DFT results

1. tetragonal Ba-Au compound Ba2Au in I4/mmm, strontium replacing barium, substitution level 1/18: DFT-r2SCAN density of electronic states g(E) within roughly 0.4 eV on either side of the Fermi level 0.880 states/eV per atom
2. trigonal Sr5Ta3SbO15 in P3m1: LAK (remark: doubtful: it includes the strain energy of another functional's geometry) Sr5Ta4O15–Sr5Sb4O15 mixing energy (P-3m1 endmembers as reference) 0.390 meV per atom
3. cubic Y-Rh-Pd-In compound YRhPdIn(110) surface in F-43m, 7.0 Å thick layer: HISS (remark: doubtful: it includes the strain energy of another functional's geometry) surface formation energy 1.15 J/m²
4. tetragonal Ba-Pt-Au-Ga compound Ba2Pt3AuGa4 in P-4m2, palladium replacing platinum (4-fold site), substitution level 1/12: N12 density of electronic states g(E) within roughly 0.4 eV on either side of the Fermi level 0.549 states/eV per atom
5. gallium aluminum sulfide GaAlS3, neutral missing sulfur atom (next to 3 Al and 1 Ga) in a sheet, 20-site supercell: DFT-r2SCAN (remark: doubtful) VBM depth below vacuum 6.43 eV
6. cubic Zr-Ti-Al compound Zr2TiAl(110) surface in Fm-3m, 4.8 Å thick layer: r²SCAN+SOC electron work function 3.65 eV
7. tetragonal Rb2MgCl2Br2(001) surface in I4/mmm, 8.4 Å thick layer: HSEsol computed E_g 5.60 eV
8. Ga2AlBAs4 in Cm, (010) surface, 9.6 Å film: DFT-HSE06 VBM depth below vacuum 5.41 eV
9. monoclinic In3GaSe2S2 in Cm, bismuth replacing selenium (next to 1 Ga and 2 In), substitution level 1/6: r²SCAN+D4 computed max. energy gap near E_F 0.655 eV, computed E_gap (HOMO-LUMO) 0.296 eV
10. MgVO3 in Cmcm, Sb substituting for Mg, 1 in 6: DFT-PBEsol total spin magnetic moment of the cell 7 μB, maximum local spin moment 0.980 μB
11. rhombohedral Sc-Rh-Pd-Au compound Sc4RhPd2Au in R-3m: DFT-PBEsol elastic tensor component C33 187.7 GPa, elastic tensor component C44 41.12 GPa, ν_H 0.352, longitudinal acoustic velocity (polycrystalline average) 4.723 km/s, v_t (polycrystal) 2.259 km/s, θ_D from the mean sound velocity 291.2 K
12. Bi2CuO4 in I4/mmm, (100) surface, 7.8 Å film: HISS computed E_g 0.00 eV; vs expt.: bulk Bi2CuO4 (P4/ncc): band gap = 1.7 eV